DFT results

HISS predicts that a single N-for-O substitution in a low-density model of amorphous InGaZnO₄ at 4.75 g/cm³ (first shell of the O site before the defect is introduced: Ga at 1.83 Å, Zn at 2.00 Å, In at 2.06 Å) (remark: a learned potential made the glass; not checked against measurements, and a related check on crystals missed; a single hole may be bound too weakly; one site in one model) has a defect correlation energy U_eff of 1.28 eV.

HSE06 (relaxed in HSE06) predicts that O at an interstitial site in a-Ga₂O₃ (at a site where it relaxes in charge state 0 to a peroxide ion, with O–Ga bonds of 1.88 and 2.08 Å on one O and 1.88 and 2.01 Å on the other) (remark: a learned potential made the glass; not checked against measurements, and a related check on crystals missed; one site in one model; a lower form of another sort isn't counted) has a defect correlation energy U_eff of -0.85 eV.